DFT results

DFT-r2SCAN gives CuPt in No. 123 a D$_{calc}$ of 15.93 g/cm³, a decomposition energy (negative if stable) of 31 meV atom⁻¹, a cohesive energy of the solid of 4.94 eV per atom and a total density of states (TDOS) at E$_{F}$ of 0.79 per eV per atom. When CuPt (hongshiite, R-3m) is measured, the density is 15.63 g/cm³.